Calculated properties

| formula | system | method | remark | final-state contribution to the Al 2p3/2 core-level shift relative to the substrate peak [eV] |
|---|---|---|---|---|
| AlN(0001), with three F for every four top Al atoms | surface Al atom (bonded to 3 N, and to Cl of the adsorbate; 1.7 Å below the adsorbate-free surface's top heavy atom) beside reacted AlCl3 (split into AlCl2 (on Al and F) and Cl (on Al)), coverage 1.00 per nm² | r²SCAN ΔSCF on r²SCAN+rVV10 geometries | its lab check passed, but had no case like this; the slab has an unscreened polarization field; other products may be lower | 0.14 |